Compound	Space group	System	Functional	Remark	LTC at 300 K with the defect modelled solely by changes in interatomic force constants [W/(m K)]
3C-silicon carbide	F-43m, #216	Nb<sub>C</sub> defect, charge +1, Nb relaxed off the site, no free-carrier scattering, 1e20 defects/cm³	HSE06 (partly with r2SCAN force constants) + T-matrix and Boltzmann transport	the same calculation in r2SCAN missed its lab check on dopants that give free carriers; the defect's scattering is probably a little low; may not be converged in the phonon mesh; from a small supercell, whose images affect the defect strongly	227